DFT results

| Crystal | Space group | System | Functional | Conduction band minimum below the vacuum level [eV] |
|---|---|---|---|---|
| LaMgB₃O₇ | Cmme, #67 | (010)-oriented surface, a half layer of LaO termination above BO, from the bulk band edges | HSE06 | -0.22 |
| CsMnI3 | P63/mmc | (10-11) surface, ending in half a plane of I over CsI, from the bulk band edges | r2SCAN+U+rVV10 | 2.73 |